DFT results

At the PET-OMAD-S (machine-learned potential) level, Ba2PtAuAl4 (Amm2) shows a mean atomic volume of 24.2 Å³/atom.
At the PET-OMat-S (machine-learned potential) level, a neutral Sc vacancy (16-fold site) in Sc3Ni7P4 (C2/m) (28-atom cell, μi = μi(pure element)) shows a formation enthalpy of 3.76 eV.
According to optB88-vdW, SrCaIrRh3 (R3m) has a density of electronic states g(E) within roughly 0.4 eV on either side of the Fermi level of 1.106 states/eV per atom.
According to HSE06, the (11-20) facet of Mg2Ag3In (P-3m1) (t_film = 9.4 Å) (remark: doubtful) has a density of electronic states g(E) within roughly 0.2 eV on either side of the Fermi level of 0.366 states/eV per atom.